the transition state of the gas-phase ligand exchange MoH(O)2Br + AlH3 → MoH2(O)2 + AlH2Br, singlet path, step 2 of 2
functional: ωB97X-D3(BJ)
Al–Br separation for the bond created by the reaction: 4.53 angstrom
Al–Br Mayer BO (bond made in the reaction): 0.00

transition state for the gas-phase ligand-exchange reaction BBr₃ + AlI₃ → BBr₂I + AlBrI₂, elementary reaction 2 of 2 in the spin-singlet route
functional: ωB97X-D3(BJ)
Al–Br separation for the bond created by the reaction: 2.30 angstrom
Al–Br Mayer BO (bond made in the reaction): 0.98